Computed values

formula; symmetry; system; method; remark; electron band mass [m_e]
ordered In0.25Ga0.5Al0.25Sb; #160; -; r2SCAN; doubtful: the gap is so narrow that the bands may be inverted; 0.03
ZrSi2O6; C222; on the lattice of GeSi2O6; GLLB-SC; -; 0.82